r2SCAN meta-GGA run on Be2Cu2Rh in P2/m, #10 finished: total magnetic moment per atom = 0.00 μ_B/atom
r2SCAN meta-GGA run on NbAsS2 in R-3m, #166 finished: total magnetic moment per atom = 0.00 μ_B/atom